First-principles data

Compound  Space group  Functional  Volume [Å³ per atom]
Rb$_{2}$PuF$_{7}$  C2/c  DFT-r2SCAN  16
Ti$_{10}$Sn$_{3}$Bi$_{3}$  P$\bar{6}$2m  DFT-r2SCAN  20